First-principles data

Crystal & System & Method & Remark & Result \\
\hline
Ru_i in amorphous HfSiO$_4$ & in charge state +1, E$_F$ = (E$_{VBM}$ + E$_{CBM}$)/2, averaged over the most favourable site per cell & r2SCAN+rVV10 on r2SCAN geometries & not checked against measurements; a learned potential made the glass & formation energy in the Ru-rich limit (bulk Ru reference) 3.09 eV; E$_{sol}$ vs. isolated Ru atom -3.58 eV \\
amorphous In-Ga-Zn-O (In:Ga:Zn = 2:2:1) & Ga atom (bonded to 4 O at 1.84 to 1.91 Å), quenched sample no. 2, free of defects & HSE06 on r2SCAN geometries & such values missed their lab check; a learned potential made the glass & ⁷¹Ga quadrupolar coupling constant C_Q 16.4 MHz \\
gas-phase dissociative ionization e⁻ + HNEtMe → CH2NHMe⁺ + CH3 + 2 e⁻ & parent molecule: ethylmethylamine & B2GP-PLYP-D3(BJ)//ωB97X-D3(BJ) & this method's mean absolute error is over its lab check's limit & thermochemical threshold at 0 K 9.13 eV \\
aqueous [Au(C$_3$H$_4$N$_2$)(OH)] complex & linear, singlet, ligand bound by 1 ring N, protonated at ring N; ligand, in any protonation state: pyrazole & B3LYP-D4/C-PCM with 12 explicit outer waters & - & avg. d(Au–N_ring) 2.021 Å; mean gold–oxygen distance for coordinated OH⁻ 2.015 Å; number of H-bonds donated by the solute to the outer waters 2; no. of H-bonds accepted from outer H₂O 2 \\
Re adatom on free-standing graphene with a divacancy & - & r2SCAN+rVV10 & not checked against measurements; leaving the opening costs more & out-of-plane migration barrier through the layer from the landing site 1.54 eV \\
gas-phase reaction Ti(OEt)4 + NH3 → Ti(NH2)(OEt)3 + EtOH & - & CCSD(T)//PBE0-D3(BJ) & not checked against measurements & reaction enthalpy at 298 K 70.6 kJ mol⁻¹ \\
N_O in amorphous In-Zn oxide (In:Zn = 2:1) & in place of an O atom that was bonded to two Zn (1.94, 2.03 Å) and two In (2.19, 2.20 Å) & HISS & a learned potential made the glass; not checked against measurements, and a related check on crystals missed; a single hole may be bound too weakly; one site in one model & E$_{CBM}$ - E(+/0) 1.05 eV; E$_{CBM}$ - E(0/−) 0.89 eV; E(+/0) - E$_{VBM}$ 1.72 eV; E(0/−) - E$_{VBM}$ 1.89 eV \\
intermediate in the aqueous cleavage of the B-N bond of B(OH)2-NHBH2 (a cluster model of boron nitride) by F⁻ & 3 further explicit waters, etchant at 1 mol/L, associative path; at this point: adduct & ωB97M-V/SMD//B3LYP-D4 & - & B-N Wiberg bond order (bond to the leaving group) 0.77; IAO-derived charge of the boron center 0.90 e; q$_{IAO}$(leaving N) -0.81 e; Wiberg bond index of the newly formed B–F bond 0.64 \\
bare TiN(100) against amorphous SiO$_2$ terminated by 4.1 OH per nm² & initial uptake of (1-ethyl-1,4-cyclohexadiene)(ethylbenzene)ruthenium after the inhibitor butanethiol (100 Pa; a full layer wherever it stays), precursor gas at 10 Pa & transition-state theory on r2SCAN+rVV10 (no better than guessing on published processes) & this method missed its lab check on sticking probabilities; first steps on ideal surfaces, not a film's selectivity; one patch of a glass that a learned potential made; the limits are for a further step that takes 1 s or no time; the reference surface relaxed to a lower form; the slab has a lower form; this approach missed its lab check on selectivity; uptake on SiO2 is rough; uptake on TiN(100) may be too low & lower end of the estimated range of log10 of the TiN(100) versus SiO$_2$ uptake-rate ratio at 150 °C -76.7; lower end of the estimated range of log10 of the TiN(100) versus SiO$_2$ uptake-rate ratio at 250 °C -62.9; lower end of the estimated range of log10 of the TiN(100) versus SiO$_2$ uptake-rate ratio at 350 °C -52.9; upper limit of lg(R_TiN(100)/R_SiO$_2$) at T = 150 °C -72.4; upper limit of lg(R_TiN(100)/R_SiO$_2$) at T = 250 °C -55.7; upper limit of lg(R_TiN(100)/R_SiO$_2$) at T = 350 °C -45.3 \\
InGaZnO$_4$ (amorphous, low density, 4.75 g/cm³) & O atom (neighbours Zn at 1.99 Å (which has 3 O), Zn at 2.05 Å (3 O), In at 2.16 Å (5 O), In at 2.17 Å (5 O); 2.8 Å from the defect) at an O vacancy (charge 0; the missing O was bonded to 1 In and 3 Zn; nearest metals Zn at 1.6 Å, In at 1.6 Å, Zn at 2.3 Å, Zn at 3.0 Å and Zn at 3.1 Å), 1 eV broadening, energies calibrated against the measured ZnO peak & r2SCAN with half a core hole & not checked against measurements; a learned potential made the glass; includes a lasting rearrangement of the glass & O K-edge XAS peak cross-section (1st of 3 peaks) 0.95 Mb; σ$_{abs}$ at O K-edge peak 2 of 3 1.28 Mb; photoabsorption cross-section σ at the 3rd of 3 O K-edge peaks 0.71 Mb \\
MoO(OH)(ads) → MoO$_2$(ads) + H(ads) on Si-terminated Mo$_3$Si(110) & - & harmonic transition-state theory on r2SCAN+rVV10//rev-vdW-DF2 & the same calculation in rev-vdW-DF2 missed its lab check on barriers & lg(k$_{fwd}$/s⁻¹) at 200 °C 3.9; lg(k$_{fwd}$/s⁻¹) at 300 °C 5.5; lg(k$_{fwd}$/s⁻¹) at 400 °C 6.6; lg(k$_{rev}$/s⁻¹) at 300 °C, site-normalised, unit coverages 2.3 \\
HCl adsorbed on the clean p(2×2) Si$_{0.5}$Ge$_{0.5}$(100) surface with buckled dimers & adsorbed without dissociation, 0.82/nm² & HSE06-D3//r2SCAN+rVV10 & the same calculation in r2SCAN+rVV10 missed its lab check; one random arrangement of the alloy; at best metastable, as a reacted form is lower in r2SCAN+rVV10 & adsorption energy, negative when adsorption is favourable -0.41 eV \\
gaseous BClBr2 & name: dibromochloroborane & ωB97M-V//ωB97X-D3(BJ) & - & vertical ionization energy 10.76 eV; adiabatic ionisation energy 10.43 eV \\
gas-phase reaction ZrEt4 + NH3 → ZrEt3(NH2) + C2H6 & - & PBE0-D3(BJ) & - & magnitude of the imaginary frequency at the transition state 1324 cm^-1; d(N-H) of the breaking bond in the transition state 1.306 Å; d(Zr-C) of the breaking bond in the transition state 2.500 Å; forming C-H bond length in the transition state 1.421 Å; forming Zr-N bond length in the transition state 2.230 Å \\
gaseous C3H8 & name: propane & ωB97X-D3(BJ) & - & carbon–hydrogen bond length 1.094 Å; internuclear distance of the C–C bond 1.527 Å \\
AlH$_3$I(ads) → AlH$_2$I(ads) + H(ads) on Al-terminated Al$_3$Ta(110) & - & harmonic transition-state theory on RPBE//rev-vdW-DF2 & - & lg(k$_{fwd}$/s⁻¹) at 200 °C 11.2; lg(k$_{fwd}$/s⁻¹) at 300 °C 11.6; lg(k$_{fwd}$/s⁻¹) at 400 °C 11.8; lg(k$_{rev}$/s⁻¹) at 300 °C, site-normalised, unit coverages 12.4 \\
single gas-phase pair of neutral F and Al atoms & lowest state found, E(AB) − E(A) − E(B) & scalar-relativistic PBE0 & not checked against measurements & V(r = 1.4 Å) -5.303 eV \\
amorphous In-Ga-Zn-O (In:Ga:Zn = 1:2:1) & Ga atom (bonded to 4 O; 2.49 Å from the defect) at interstitial H (charge -1; as H on metal; nearest metals Zn at 1.7 Å, Ga at 1.9 Å, Ga at 2.5 Å, Ga at 2.8 Å and Zn at 3.1 Å) & HSE06 on r2SCAN geometries & such values missed their lab check; a learned potential made the glass; usually not the lowest form at this charge; includes a lasting rearrangement of the glass & ⁷¹Ga quadrupolar coupling constant C_Q 27.4 MHz \\
the reaction Mo(CH2CHCH2)Cp(CO)2* → MoCp(CO)2* + CH2CHCH2* on Mo(110) & - & harmonic transition-state theory on optB88-vdW//rev-vdW-DF2 & the same calculation in rev-vdW-DF2 missed its lab check on barriers; it probably has a faster way to split; only an estimate, as no saddle converged & lg(k$_{fwd}$/s⁻¹) at 200 °C 11.7; lg(k$_{fwd}$/s⁻¹) at 300 °C 12.0; lg(k$_{fwd}$/s⁻¹) at 400 °C 12.1; lg(k$_{rev}$/s⁻¹) at 300 °C, site-normalised, unit coverages -0.4; log10 of the fraction of gas-phase collisions with the surface that lead to reaction at 300 °C 0.0 \\
amorphous SiO$_2$ with 4.1 OH/nm² & methoxo(methyl)bis(methylcyclopentadienyl)hafnium adsorbed on a full inhibitor layer of bis(dimethylamino)dimethylsilane (bound by SiMe2(NMe2)2 + H* → SiC4H12N* + C2H7N; 2.1 per nm²), 1.45 nm² of surface per supercell & ωB97M-V//r2SCAN+rVV10 & not checked against measurements; one patch of a glass that a learned potential made; the slab has a lower form & ΔE$_{ads}$ for the molecularly adsorbed state (negative = stable) -1.06 eV \\
aqueous-phase conversion of [In(H$_2$O)$_6$]³⁺ to [In(C$_3$H$_2$O$_4$)(H$_2$O)$_4$]⁺ by uptake of C$_3$H$_2$O$_4$²⁻ and loss of 2 H$_2$O & ligand, in any protonation state: malonate & PBE0-D3(BJ)/SMD//B3LYP-D4 with 12 explicit outer waters & the same calculation in ωB97M-V/SMD missed its lab check; the method's mean absolute error on like measurements is 2.2 log units & decadic logarithm of the complexation constant at 25 °C 9.9 \\
pristine TiN(100) & MoF6 adsorbed on a full inhibitor layer of bis(dimethylamino)dimethylsilane (bound by SiMe2(NMe2)2 → SiC4H12N* + C2H6N*; 1.1 per nm²), less one molecule per cell,, surface cell area 1.78 nm², p = 10 Pa & transition-state theory on rev-vdW-DF2//r2SCAN+rVV10 & not checked against measurements; with estimated vibrations & common logarithm of the fraction of sites occupied by the intact molecule at equilibrium at 400 °C, disregarding reactions 0.0 \\
gaseous ZrI⁻ & triplet, anion of: zirconium monoiodide & ωB97X-D3(BJ) & - & zero-point energy E$_{ZP}$ 0.011 eV; harmonic vibrational wavenumber 181 cm^-1 \\
elementary step *N$_2$H$_4$ → 2 *NH$_2$ on Rh(111) in the presence of 7.9 preadsorbed NH species per nm² & slab area 1.01 × 10⁻¹⁴ cm² per cell & RPBE//rev-vdW-DF2 & the layer rearranges into a higher form than its reference, and a lower one may exist; the barrier may be too high, as the path starts above the reactants' lowest state & E$_{TS}$ − E(separately adsorbed products) 0.96 eV \\